DFT results

compound, symmetry, functional, E_f [eV per atom]
Li3Lu(BO3)2, P-3, HSE, -2.67
La₅Mg, #65, GGA-PBEsol, 0.00